First-principles data

Formula; Space group; System; expt.; Theory; Remark; Electron effective mass [m₀]
CuPt-ordered InGaP2; R3m; -1.5% biaxial strain in the (0001) plane; InGaP2 (partially ordered, R3m): electron mass 0.08 m_e (film, from linear shift of interface free-electron to acceptor line in GaAs/InGaP2 heterostructure, magneto-photoluminescence); LDA; -; 0.09
CdZn3S2Se2; Cmm2; +1.6% biaxial strain in the (100) plane; -; PBEsol; -; 0.11
B5P3As2; R3m; +2% biaxial strain in the (0001) plane; -; LDA; -; 0.34
W2Mo2S5Se3; Pm; -2.4% uniaxial strain along [100]; -; PBE+D3(BJ); -; 0.69
cubic trihafnium tetranitride; -; -1% biaxial strain in the (111) plane; -; PBE; -; 0.38
CdI2-type magnesium diiodide; -; -; -; LDA; -; 0.45
Al2CS; P3m1; -2.4% biaxial strain in the (11-20) plane; -; SCAN; -; 0.38
InAl2SbAs2; Imm2; -; -; r2SCAN; -; 0.09
ScCu2AlO4; P312; -; -; PBE; -; 0.66
MgZrO3 (magnesium zirconium trioxide); Cm; -; -; PBE; doubtful; 1.51
Al3Nb3N8; P-6; -; -; PBEsol; -; 0.83
Y2Sc2GaN5; C2/m; -; -; SCAN; -; 0.34